Calculated properties

Calculations on an In atom (bonded to 4 O at 2.03 to 2.25 Å) in amorphous InGaZnO4 of low density (4.75 g/cm³) (defect-free, quenched sample 3) with DFT (r2SCAN) (remark: such values missed their lab check, which had only other elements; a learned potential made the glass) yield a quadrupole coupling C_Q of ¹¹⁵In of 385 MHz and a field-gradient asymmetry η of 0.65.